Computed values

Task: estimate the r²SCAN result for cubic Ca3GeN [Pm-3m, no. 221].
Answer: rigidity modulus 43 GPa and Young's modulus of elasticity 104 GPa